First-principles data

Formula; Space group; Case; Theory; Remark; Result; experiment
monoclinic WO3; P21/c; -; HSE06@PBE; doubtful: the cell's symmetry or starting geometry may have kept it from a lower structure; calculated minimum direct band gap 2.793 eV; smallest direct gap = 3.5 eV (direct optical gap, photoelectrochemical)
monoclinic NaP2BiSe6; P21, No. 4; +1% biaxial strain in (001), no Poisson relaxation; DFT (PBE); -; "mean nearest-neighbour distance 2.361 Å; shortest Bi–neighbor distance in the first coordination shell 2.867 Å; longest Bi–X distance (X = first-shell neighbor) 3.221 Å"; -
orthorhombic WMo2Si6; C222, No. 21; -0.8% strain applied along the [001] axis; PET-OMAD-S+D3(BJ) (machine-learned potential); -; mean atomic volume 13 Å³ per atom; -
orthorhombic Pt3Ag; Cmmm, No. 65; -1.5% strain applied along the [001] axis; DFT (PBEsol); -; "cell length a 5.571 Å; unit-cell parameter b 8.053 Å; lattice parameter c 2.706 Å; mass density 18.96 g/cm3; mean nearest-neighbour distance 2.706 Å; shortest Pt–neighbor distance in the first coordination shell 2.706 Å"; -
rhombohedral Al3Ga2P5; R3m, No. 160; -; PET-OMat-S (machine-learned potential); -; mean atomic volume 21 Å³ per atom; -
BaSrCaMgGe2O8; P3m1; on the lattice of BaSrCaMgSi2O8; HSE06@PBE; -; calculated minimum direct band gap 5.627 eV; -
monoclinic Bi7Br3; C2/m, No. 12; under 3 GPa pressure; DFT (PBEsol); -; density of states at the Fermi energy 0.467 states/eV per atom; -
orthorhombic Cu2AlGaO4; Imm2, No. 44; biaxially strained by +1% in the (001) plane; DFT (PBEsol); -; effective mass of electrons 0.53 mₑ; -
AuGaTe2; P3m1; -2% biaxial strain in the (0001) plane; PET-MAD-S 1.6 (machine-learned potential); -; mean atomic volume 30 Å³ per atom; -
cubic Al3GaSb4; P-43m, No. 215; +2% biaxial strain in (001), no Poisson relaxation; DFT (PBEsol); -; "E_strain 8.448 meV per atom; mean in-plane stress σ∥ (positive = tensile) 2.201 GPa"; -
wurtzite indium antimonide; -; -; DFT (PBE); -; "elastic stiffness coefficient c44 15.65 GPa; VRH Poisson's ratio 0.282; theoretical Vickers hardness (Hv, empirical model) 2.842 GPa; polycrystalline longitudinal elastic wave velocity vl 3.409 km s⁻¹; transverse wave speed cT in a polycrystalline solid 1.879 km s⁻¹; elastic Debye temperature θD 187.4 K"; "InSb (F-43m): longitudinal speed of sound = 3.59 km/s (293 K), transverse speed of sound = 1.91 km/s (293 K); InSb (sphalerite, F-43m): Poisson's ratio = 0.27, Knoop hardness = 2.2 GPa (25 g load); InSb (zincblende, F-43m): Debye temperature = 200 K (from elastic constants)"
hcp Ni; P63/mmc; started as hcp; DFT-LDA; doubtful: it includes the strain energy of another functional's geometry; total energy with respect to the face-centered cubic phase 25.74 meV per atom; -